Computed values

Calculations on an O atom (neighbours Ga at 1.85 Å (which has 5 O), Ga at 1.87 Å (4 O), Ga at 1.98 Å (5 O)) in amorphous oxide of In and Ga in the atomic ratio 1:5 (quenched structure 5, no defects, broadening of 1 eV, energy axis shifted so the ZnO peak matches experiment) with r2SCAN with a full core hole (remark: such values missed their lab check; a learned potential made the glass) yield a photon energy at which the O K-edge absorption cross section first reaches 0.25 Mb of 532.57 eV, a center of gravity of the O K-edge absorption from 528 to 548 eV of 539.05 eV, a photon energy of the 1st of 2 absorption maxima at the oxygen K edge of 534.8 eV and an energy of the 2nd of 2 peaks in the O K-edge XANES of 539.4 eV.